Calculated properties

compound	case	theory	remark	piezoelectric coefficient e33 [C/m2]	piezoelectric coefficient e31 [C/m2]	piezoelectric coefficient e15 [C/m2]	effective thin-film piezoelectric coefficient e31,f [C/m2]
wurtzite GaN with germanium substituted on 6.25% of cation sites and a compensating cation-vacancy concentration of 2.08% of cation sites	unstressed single-domain crystal, disorder represented by a single Ga44Ge3N48 quasirandom cell	HSE06	not checked against measurements	0.79	-0.40	-0.30	-0.59